DFT results

| Formula | Symmetry | System | Theory | Remark | Result |
|---|---|---|---|---|---|
| calcium at the Σ5 (310)[001] symmetric tilt grain boundary in fcc copper | - | one solute atom per 0.81 nm² | DFT-PBEsol | only its sign in r2SCAN was checked against measurements | Rice-Wang strengthening energy per solute atom (positive = strengthening, negative = embrittling), solute in its most stable site on either fracture surface -0.97 eV |
| amorphous 3:2:1 indium-gallium-zinc oxide | - | Zn atom (bonded to 4 O; 2.59 Å from the defect) at interstitial H (charge -1; as a hydroxyl; nearest metals Ga at 2.3 Å, Zn at 2.6 Å, In at 2.7 Å, Ga at 2.7 Å and Ga at 3.0 Å) | HSE06 on r²SCAN geometries | such values missed their lab check; a learned potential made the glass; it may ionize in a larger cell; metals trap two of the electrons, and in HSE06 such forms are almost never as stable as charge +1 | nuclear quadrupole coupling constant C_Q of ⁶⁷Zn 26.6 MHz |
| Sr- and Ta-codoped o-HfO2 (Pca2₁), Sr at 6.25% and Ta at 12.5% of the cation sublattice | - | stress-free, one quasi-random Hf26Ta4Sr2O64 cell, uniform polarization reversal with the polar and spacer layers swapping roles | r²SCAN+rVV10 | not checked against measurements | polarization reversal barrier 52.1 meV per formula unit; ΔE between final and initial polarization states, E_final − E_initial, with dopants kept on their original sites 4.2 meV per formula unit; ferroelectric polarization Ps along c, half of the total reversal 2P_s 50.6 μC cm⁻² |
| amorphous 10:1:1 indium-gallium-zinc oxide | - | O atom (bonded to 3 In at 2.09 to 2.18 Å), defect-free, quenched sample 6 | r²SCAN with semicore states | such values missed their lab check; a learned potential made the glass | electric quadrupole coupling constant C_Q of the O-17 nucleus 2.50 MHz |
| the reaction Mo(PF3)6* → Mo(PF3)5* + PF3* on Mo(110) precovered with 6.8 O per nm² | - | 1.75 nm² cell | optB88-vdW//rev-vdW-DF2 | the same calculation in rev-vdW-DF2 missed its lab check on clean surfaces' barriers; the clean surface's cell may differ in width; the clean surface's value is doubtful | ΔEa,app (covered − clean), with gas-phase reference states 0.17 eV |
| YAG (Y3Al5O12) | Ia-3d | B incorporated on the Al sublattice, on the 24d site with 4 O neighbours at a mean 1.77 Å | r²SCAN with HSE06 band edges + a polaron self-interaction correction | a charge may not be stable | average phonon energy for electron capture in charge state +1 60 meV; lower bound on the electron–phonon coupling strength (Huang–Rhys S) for electron capture at defect charge +1 27.3 |
| wurtzite GaN | P63mc | Sc incorporated on the Ga sublattice neighboring the N self-interstitial, net spin 1 μB at charge 0 and 0 μB at charge -1 | DD-r²SCAN | such barriers missed their lab check, and real ones can be far lower | classical thermal barrier for electron capture from the 1D configuration-coordinate model, starting charge state 0 0.01 eV; Marcus-theory energy barrier to electron capture, initial charge 0 0.00 eV; classical h⁺ capture barrier (CCD curve crossing, q_initial = -1) 2.03 eV; Marcus barrier for hole capture in charge state -1 0.74 eV |
| hydroxylated monoclinic HfO2(001), with 7.6 bridging OH per nm², then modified (OH replaced by F: 5.7 per nm²) | - | recoil ejection of HfF from the surface, kick along the outward normal to the group HfF as a whole with ligands that it shared with its neighbours, which has 4 Hf-O, 1 Hf-F and 1 F-Hf bonds to the surface and whose Hf lies 1.16 Å below the highest atom, 1.06 nm² cell at 0 K, one trajectory after a recoil of 16.4 eV, the departing fragment being the kicked atoms with any ligands that hung on them, less any that have broken away | r²SCAN molecular dynamics | may be off, as the trajectory didn't conserve energy well | peak restoring force F_max on the ejecting fragment 6.83 eV/Å; Δz at F_max for the departing fragment 2.31 Å |
| O vacancy near the interface of SiO2 on the (0001) and (000-1) faces of 4H-SiC | - | 0.7 Å into the amorphous SiO2 from interface 2, the C face, (000-1), of 4H-SiC against SiO2 | DFT-r2SCAN | one site in one model; one charge is only metastable; the same calculation in HSE06 missed its lab check | +1/0 CTL referenced to the 4H-SiC VBM -0.93 eV; 0/-1 CTL referenced to the 4H-SiC VBM 3.38 eV |
| reaction HCOOH* → HCO* + OH* on Ru(10-15) precovered with 2.4 Me-amd per nm² | - | 1.69 nm² cell, Me-amd: N,N'-dimethylacetamidinate | harmonic transition-state theory on r²SCAN+rVV10//rev-vdW-DF2 | the same calculation in rev-vdW-DF2 missed its lab check on clean surfaces' barriers | log₁₀ of the forward rate constant kf (s⁻¹) at 200 °C 10.9; log₁₀ of the forward rate constant kf (s⁻¹) at 300 °C 11.1; log₁₀ of the forward rate constant kf (s⁻¹) at 400 °C 11.2 |
| 5-fold site on the ScF3(100) surface | - | ligand transfer F* + Al(C2H5)3 → C2H5* + AlF(C2H5)2, which hands C2H5 to a top Sc atom (originally bonded to 5 F), 1.62 nm² cell | HSE06-D3(BJ)//r²SCAN+rVV10 | not checked against measurements; the product has a lower form | ΔE_rxn (separated reactants → separated products) 1.22 eV; reaction energy of the product desorption step 2.17 eV |
| H loss from SiHCl3* to give SiCl3* and H* on the Si-terminated (112) facet of tetragonal-phase MoSi2 already carrying 8.1 Cl adatoms per nm² | - | 1.24 nm² cell | rev-vdW-DF2 | this method missed its lab check on clean surfaces' barriers; the layer has a lower arrangement that the search missed; the surface itself rearranges; the layer rearranges into a higher form than its reference, and a lower one may exist; may include a further rebuilding of the surface; it binds differently on the clean surface | ΔEa,app (covered − clean), with gas-phase reference states 1.81 eV |
| hydrogen-passivated Ge(100)-2×1 surface with a single H on every dimer atom | - | Cl atom (bonded to Hf; one of 4 alike) of intact adsorbed HfCl4, coverage 0.78 per nm² | PBEsol ΔSCF on r²SCAN+rVV10 geometries | its lab check passed, but had no case like this | Cl 2p3/2 binding energy (referenced to the vacuum level of the adsorbate-free surface, calibrated to one measured line) 204.25 eV |
| reaction ZrBr4* + SiCl3* → ZrBr3* + SiBrCl3* on Si-terminated ZrSi2(021) (axes c < a < b) | - | - | harmonic transition-state theory on optB88-vdW//rev-vdW-DF2 | the same calculation in rev-vdW-DF2 missed its lab check on barriers; close to its periodic image, so may depend on the cell's size; only an estimate, as no saddle converged; further bonds break past the saddle | 200 °C forward rate constant per site at unit coverages, log10(k/s⁻¹) -1.4; 300 °C forward rate constant per site at unit coverages, log10(k/s⁻¹) 1.1; 400 °C forward rate constant per site at unit coverages, log10(k/s⁻¹) 2.8; log10(k_rev/s⁻¹) at 300 °C, per site at unit coverages 9.4 |
| 2H-MoTe2 (P63/mmc) with Sn on 4.17% of the Mo sites (5.4×10²⁰ cm⁻³) | - | bulk layered crystal, periodic array of neutral dopants, at the undoped r2SCAN+rVV10 lattice, no spin-orbit coupling | TASK on r²SCAN+rVV10 geometries | not checked against measurements | energy change from undoped to doped crystal for the lowest majority-spin sublevel of the conduction band minimum -0.450 eV; majority-spin spectral weight of the lowest CBM sublevel 7 %; shift of the second-lowest majority-spin component of the split CBM relative to the undoped CBM -0.156 eV; share of spectral weight in the second-lowest sublevel of the split CBM, majority spin 11 %; shift on doping of the third-lowest level of the split conduction band edge (majority spin) -0.103 eV; majority-spin weight of the third-lowest level split from the CBM 36 % |
| clean InAs (110) | - | reaction H2Se(g) → SeH* + H* (dissociative adsorption; SeH goes to the In atom and H to the As atom) at two bonded surface atoms (bare In and bare As), 1.57 nm² cell | transition-state theory on r²SCAN+rVV10 | this method missed its lab check on barriers | log10 of the reaction rate per free site in s⁻¹ from the gas at 1 Torr and 400 °C 2.8; log10 of the reaction rate per free site in s⁻¹ from the gas at 1 Torr and 550 °C 2.8; log10 of the reaction rate per free site in s⁻¹ from the gas at 1 Torr and 700 °C 2.8; log10 of the surface reaction rate constant in s⁻¹, starting from the adsorbed state, at 400 °C 7.6; log10 of the surface reaction rate constant in s⁻¹, starting from the adsorbed state, at 550 °C 8.5; log10 of the surface reaction rate constant in s⁻¹, starting from the adsorbed state, at 700 °C 9.2 |